{"compound": "LiGa2PN4", "space_group": "I-4", "system": "(102) surface", "method": "r2SCAN meta-GGA", "surface formation energy [J/m²]": 2.09}
{"compound": "Zr-Ni-Zn compound ZrNi4Zn", "space_group": "F-43m, no. 216", "system": "(2 1 0) slab, nonmagnetic calculation", "method": "r2SCAN meta-GGA", "surface formation energy [J/m²]": 2.35}
{"compound": "CsLuAu2Sb2", "space_group": "P63/mmc", "system": "(0001) surface, another cut", "method": "r2SCAN meta-GGA", "surface formation energy [J/m²]": 0.54}
{"compound": "Ag4In4(TeO4)(SO4)7", "space_group": "Cm, no. 8", "system": "(0 0 1) slab", "method": "r2SCAN meta-GGA", "remark": "may be polar", "surface formation energy [J/m²]": 0.64}
{"compound": "Rb3Ca2SbO6", "space_group": "C2/m, no. 12", "system": "(2 0 -1) slab", "method": "r2SCAN meta-GGA", "surface formation energy [J/m²]": 0.66}
{"compound": "Zn9In(CN2)10", "space_group": "P1, no. 1", "system": "(1 1 1) slab", "method": "r2SCAN meta-GGA", "remark": "may be polar", "surface formation energy [J/m²]": 0.41}
{"compound": "Ba2GaNbO6 (barium gallium niobium oxide)", "space_group": "P63/mmc, no. 194", "system": "(11-24) slab", "method": "r2SCAN meta-GGA", "surface formation energy [J/m²]": 1.15}
{"compound": "face-centered cubic Tm", "system": "(1 1 1) slab", "method": "r2SCAN meta-GGA", "surface formation energy [J/m²]": 1.13}